DFT results

compound  space group  system  functional  energy relative to the P-3m1 order with 33% unlike pairs [meV/atom]
trigonal Sr2MgTe3  P-3m1  P-3m1-ordered, unlike-pair fraction 17%  r²SCAN  5.003